First-principles data

DFT-r2SCAN predicts that ordered GaP<sub>0.75</sub>As<sub>0.25</sub> (Amm2, no. 38) has a lowest optical phonon frequency at Γ (imaginary shown as negative) of 72.81 cm-1, a mean κ<sub>lat</sub> (T = 300 K) of 46.49 W/mK and an average lattice thermal conductivity of the isotopically pure crystal at 300 K of 48.23 W/mK.

evGW0@r²SCAN predicts that Ba3 Hf1 O9 Zr2 (P-3m1, no. 164) ([0001], [11-20] shear strain component = +3.38%) has a calculated lowest direct bandgap of 5.157 eV.

DFT-PBEsol gives Br1 Fr2 I3 Tl2 (Pm, no. 6) an avg. distance from Tl to its 6 NNs of 3.462 Å.

PET-OMAD-S (machine-learned potential) predicts that ordered Sn<sub>0.5</sub>Ge<sub>1.5</sub>C (P3m1, no. 156) (ε<sub>biax</sub> = +1.6% in the (0001) plane, all other strains zero) has a lowest optical phonon frequency at Γ (imaginary shown as negative) of 77.47 cm-1.

CHGNet 0.3.0+D3(BJ) (machine-learned potential) predicts that K1 Rb1 Sn1 Zn1 (P2<sub>1</sub>/m, no. 11) (biaxially strained by +1.2% in the (001) plane) (remark: doubtful: it relaxed to a cell whose proportions differ from the given one's by over 8%; without LO-TO splitting) has a highest Γ-point phonon frequency of 172 cm-1.

PET-OMat-S (machine-learned potential) predicts that As2 Be2 Bi1 Ge2 P1 (C2, no. 5) has a G<sub>VRH</sub> of 43.46 GPa, a Young's modulus (Voigt–Reuss–Hill average) of 105.7 GPa, an ω<sub>max</sub>(Γ) of the simulation cell of 562.2 cm-1, an enthalpy of mixing ΔH<sub>mix</sub> from the C2 end members Be<sub>2</sub>Ge<sub>2</sub>PAs<sub>3</sub> and Be<sub>2</sub>Ge<sub>2</sub>PBi<sub>3</sub> of 22.10 meV/atom, a Poisson's ratio from the Hill-averaged bulk and shear moduli of 0.216 and a polycrystalline longitudinal sound velocity of 4.737 km s⁻¹.

MEAM (force field) predicts that Fe8CoNi3 (C2/m) has a Debye temperature from elastic constants of 395.6 K.

revM11 gives Cd2Pb2STe3 (P3m1) (on the lattice of Cd2Hg2STe3) a calculated lowest direct bandgap of 5.598 eV.